Simulation summary

1. bare Cu(111), reaction [C4H9S]* + Ru(chd)(CO)3 → [C4H9S]Ru(chd)(CO)2* + CO (Ru(chd)(CO)3 = tricarbonyl(1,3-cyclohexadiene)ruthenium) at a full inhibitor layer of butanethiol (bound by BuSH → C4H9S* + ½ H2; 6.1 per nm²), less one molecule per cell,, 1.48 nm² cell: rev-vdW-DF2//r²SCAN+rVV10 (remark: not checked against measurements; from a constrained structure, not a true saddle) ΔE$_{TS}$ (vs. separated reactants) 2.92 eV, activation energy from the adsorbed state 3.41 eV
2. clean W(110), reaction AlMe2(OiPr) → AlMe(OiPr)* + Me* (AlMe2(OiPr) = isopropoxodimethylaluminium) at a full inhibitor layer of aniline (bound by aniline → C6H6N* + ½ H2; 2.7 per nm²), surface cell area 1.48 nm²: r²SCAN+rVV10 (remark: an unconfirmed saddle; the inhibitors move aside, over an unknown barrier) d$_{TS}$(Al–C), reacting atoms 2.15 Å, d$_{TS}$(Al–W), reacting atoms 3.16 Å, d$_{TS}$(C–W), reacting atoms 2.92 Å
3. 0.50 ML O/Mo(110) in the (2×1) phase (3-fold hollow sites), reaction Hf(NMe2)4 → C8H23HfN4* + H* (by C-H scission, on the surface's metal atoms; Hf(NMe2)4 = tetrakis(dimethylamido)hafnium) at a full inhibitor layer of aniline (bound by aniline → C6H6N* + ½ H2; 3.9 per nm²), lateral cell area 1.82 nm², under 10 Pa of gas: transition-state theory on r²SCAN+rVV10 (remark: not checked against measurements; the inhibitors move aside, over an unknown barrier; with estimated vibrations) Arrhenius activation energy of the reaction from the adsorbed state at 250 °C 1.50 eV, base-10 logarithm of the Arrhenius A factor for reaction from the adsorbed precursor state in s⁻¹ at 250 °C 7.8, log10 k$_{fwd}$ (k$_{fwd}$ in s⁻¹, adsorbed reactant) at 250 °C -6.6, log10 of the fraction of impinging molecules that react at 250 °C -19.0
4. amorphous HfO2 with 6.7 OH per nm², reaction [CH3S]* + HfCl4 → Cl* + [CH3S]HfCl3 at a full inhibitor layer of methanethiol (bound by MeSH + OH* → CH3S* + H2O; 3.3 per nm²), less one molecule per cell,, 1.19 nm² cell, gas at 10 Pa: transition-state theory on HSE06-D3(BJ)//r²SCAN+rVV10 (remark: not checked against measurements; in the adsorbed product the ligand only bridges to the surface; one patch of a glass that a learned potential made; with estimated vibrations) k$_B$ T² d ln k$_{des}$/dT for the gaseous product at 250 °C 1.82 eV, log10[k$_{des}$(product) (s⁻¹)] at 250 °C 1.6
5. clean TiN(100) surface, reaction C4H10O3P* + H2 → BuPO3H2 + H* at a full inhibitor layer of butylphosphonic acid (bound by BuPO3H2 → PC4H10O3* + ½ H2; 5.6 per nm²), surface cell area 1.78 nm²: optB88-vdW//r²SCAN+rVV10 (remark: r2SCAN+rVV10 missed its lab check on layers' densities and losses; a higher saddle may lie on the way) ΔE$_{TS}$ (vs. separated reactants) 2.65 eV, largest E$_a$ from a path minimum 1.43 eV
6. Si$_{0.5}$Ge$_{0.5}$(100) with OH on each dimer's Si and H on its Ge, on alternate sides of the row, RuO4 adsorbed, surface cell area 1.22 nm²: transition-state theory on r²SCAN+rVV10 (remark: not checked against measurements; a lower, reacted state exists; an electron probably moves on adsorption; one random arrangement of the alloy) Arrhenius activation energy of molecular desorption at 250 °C 0.74 eV, log10 of the prefactor of molecular desorption in s⁻¹ at 250 °C 15.9, log10 of the molecular desorption rate constant in s⁻¹ at 150 °C 7.1, log10 of the molecular desorption rate constant in s⁻¹ at 250 °C 8.8, log10 of the molecular desorption rate constant in s⁻¹ at 350 °C 9.9, log10 of the molecular desorption rate constant in s⁻¹ at 450 °C 10.7
7. bare Ru(0001), reaction Ru(tmm)(CO)3 → Ru(tmm)(CO)2* + CO* (Ru(tmm)(CO)3 = tricarbonyl(trimethylenemethane)ruthenium) at a full inhibitor layer of octylphosphonic acid (bound by OctPO3H2 → PC8H18O3* + ½ H2; 5.7 per nm²), 1.57 nm² cell, gas at 10 Pa: transition-state theory on rev-vdW-DF2//r²SCAN+rVV10 (remark: not checked against measurements; a surface atom is drawn up, over an unknown barrier; an inhibitor lifts off the surface, over an unknown barrier; from a constrained structure, not a true saddle; includes a rearrangement of the surface; other bonds change too; the top may be a constrained point on the way into the layer; with estimated vibrations) log10 k$_{fwd}$ (k$_{fwd}$ in s⁻¹, adsorbed reactant) at 250 °C -61.4
8. amorphous Al2O3 with 7.2 OH per nm², reaction O-H* + SiMe3(NMe2) → O-SiMe3* + HNMe2 (SiMe3(NMe2) = (dimethylamino)trimethylsilane), 1.11 nm² cell, gas at 10 Pa: transition-state theory on ωB97M-V//r²SCAN+rVV10 (remark: r2SCAN+rVV10 missed its lab check on sticking probabilities; one patch of a glass that a learned potential made; the saddle may be that of another motion; the slab has a lower form) log k$_b$ (base 10, backward reaction, s⁻¹) at 250 °C -2.3